Calculated properties

With HSE, we obtain for ordered PuSb$_{0.25}$P$_{0.75}$ in No. 221 a magnetic moment of 2.49 μ_B/atom.

With r²SCAN, we obtain for FeCo4Pt in P6/mmm an aggregate shear-wave velocity V$_{S}$ of 1.890 km/s and a Θ$_{D}$ (elastic) of 278.8 K.

With r²SCAN+SOC, we obtain for InAg$_{2}$MgBa (100) in No. 119 (9.0 Å thick film) a N(E) within ~0.2 eV of E$_{F}$ of 0.515 states/eV per atom.

Calculations on DyLiCs$_{2}$Br$_{6}$ in No. 123 with GGA-PBEsol yield a ρ of 4.598 g/cm³, an average nearest-neighbour interatomic distance of 2.962 Å, a lattice parameter along the a axis of 7.716 Å, a cell length c of 5.549 Å and a mean separation ⟨d⟩ between cesium and its 12 closest neighbors of 3.880 Å.